Calculated properties

Crystal & Symmetry & Method & Remark & Result \\
\hline
Ca4MnN4 & Pnma & HSE06 hybrid DFT & - & calculated band gap 2.01 eV \\
ZrTi3Mn2 & P4/mmm & r2SCAN meta-GGA & - & quadrupole coupling size (Mn) 13.6 MHz; highest NQR line (Mn) 4.07 MHz \\
C12H18Cd3N12O2S4 & P-1 & HSE06 hybrid DFT & - & calculated band gap 4.66 eV \\
Al$_{2}$Ca$_{5}$ & R-3m & r2SCAN meta-GGA & - & field gradient Vzz (Al) 0.12 ×10²¹ V/m²; field gradient's asymmetry (Al) 0.00; quadrupole coupling size (Al) 0.408 MHz; highest NQR line (Al) 0.122 MHz \\
Pt$_{3}$PdMg$_{2}$Si$_{4}$ & P-4m2 & r2SCAN meta-GGA & elastically unstable & elastic constant (C11) 133 GPa; elastic constant (C12) 142 GPa; elastic constant (C13) 144 GPa; elastic constant (C33) 241 GPa; elastic constant (C44) 17.7 GPa; elastic constant (C66) 28.5 GPa \\
Pt$_{2}$RhRu & P4mm & r2SCAN meta-GGA & - & states at Fermi level with spin-orbit coupling 0.86 per eV per atom; cohesive energy with spin-orbit coupling 5.45 eV/atom \\
RhPt$_{3}$Te$_{8}$ & C2/m & r2SCAN+rVV10 & - & bulk modulus 56 GPa \\
LaRu2P2 & I4/mmm & r2SCAN meta-GGA & - & permittivity at 633 nm (ε1) 7.0; permittivity at 633 nm (ε2) 14 \\